Simulation summary

We ran LDA on Fe3CoPtNi(11-20) surface (P3m1) (7.9 Å film) and found that its net spin moment is 1.75 μB per atom.
When PtPdCo2 (Pmmm) is calculated with WC, the net spin moment is 1.13 μB per atom.
We ran r²SCAN on RuCoPtNi (P4mm) (remark: doubtful) and found that its net spin moment is 0.34 μB per atom.
When Mn3Ni6InGa2 (P-3m1) is calculated with GGA-PBE, the net spin moment is 1.02 μB per atom.
We ran PW91 on Co(001) surface (Fm-3m) (7.0 Å film) and found that its net spin moment is 1.74 μB per atom.
We ran LDA on LiFe6Si4 (R-3m) and found that its net spin moment is 0.81 μB per atom.
When a (10-10) surface slab of Ta2C (about 8 Å thick, with Ti for the outermost Ta) is calculated with r²SCAN, the net spin moment is 0.26 μB per atom.
When B2 FeAl(110) surface (8.2 Å film) is calculated with GGA-PBE, the net spin moment is 0.74 μB per atom.
When L12 PtNi3(111) surface (Pm-3m) (8.4 Å film) is calculated with LDA, the net spin moment is 0.59 μB per atom.
When L12-ordered NiPd3 is calculated with GGA-PBE, the net spin moment is 0.35 μB per atom.
We ran GGA-PBEsol on the (11-20) surface of MnNiTe2 (R-3m) (7.6 Å film) and found that its net spin moment is 0.86 μB per atom.
When the (010) surface of Ni2AuAg (C2/m) (8.3 Å film) is calculated with GGA-PBE, the net spin moment is 0.24 μB per atom.
When SrYTiB2O7 (R3) is calculated with GGA-PBEsol, the net spin moment is 0.08 μB per atom.
We ran WC on CoCuAl(110) surface (F-43m) (7.7 Å film) and found that its net spin moment is 0.47 μB per atom.
We ran LDA on VSn4S10 (C2/m) and found that its net spin moment is 0.07 μB per atom.
When YFePt4 (P-6m2) is calculated with GGA-PBEsol, the net spin moment is 0.44 μB per atom.
When BaSrZrRuO6 (Pmmm) is calculated with LDA, the net spin moment is 0.04 μB per atom.
We ran GGA-PBEsol on HfMn3Fe3Si6 (P2) (remark: not the ground state) and found that its net spin moment is 0.64 μB per atom.
When Fe2CoNi(100) surface (Imm2) (4.9 Å film) is calculated with r²SCAN, the net spin moment is 2.12 μB per atom.
When TiCrO4(100) surface (Pmn21) (8.7 Å film) is calculated with HSE, the net spin moment is 0.33 μB per atom.
When MnRh (Pm-3m) is calculated with LDA, the net spin moment is 1.97 μB per atom.
We ran GGA-PBEsol on the (001) surface of FeB (Cmcm) (4.4 Å film) and found that its net spin moment is 0.77 μB per atom.
When CoCu4(100) surface (C2/m) (11.0 Å film) is calculated with GGA-PBEsol, the net spin moment is 0.30 μB per atom.
We ran GGA-PBEsol on Co2FeAl(110) surface (P4/mmm) (4.0 Å film) and found that its net spin moment is 1.27 μB per atom.
We ran r²SCAN+rVV10 on FeMoSi2(100) surface (P21) (13.9 Å film) and found that its net spin moment is 0.51 μB per atom.
When MnZn(110) surface (Pm-3m) (8.3 Å film) is calculated with LDA, the net spin moment is 1.64 μB per atom.
We ran LDA on the (100) surface of Mn2FeSn (Ama2) (6.3 Å film) and found that its net spin moment is 1.75 μB per atom.
We ran GGA-PBE on LiLaVO4(100) surface (P4/nmm) (7.6 Å film) and found that its net spin moment is 0.14 μB per atom.
We ran r²SCAN on a (001) surface slab of CoFe (about 8 Å thick ({110} on the underlying cubic axes), with Ru for the outermost Fe) and found that its net spin moment is 2.09 μB per atom.
When the (001) surface of CrGeTe2 (Pnnm) (4.1 Å film) is calculated with GGA-PBE, the net spin moment is 1.00 μB per atom.
When FeNbO2Se2 (P2/m) is calculated with LDA, the net spin moment is 0.53 μB per atom.
When RhCo(11-20) surface (P-6m2) (7.9 Å film) is calculated with r²SCAN, the net spin moment is 1.49 μB per atom.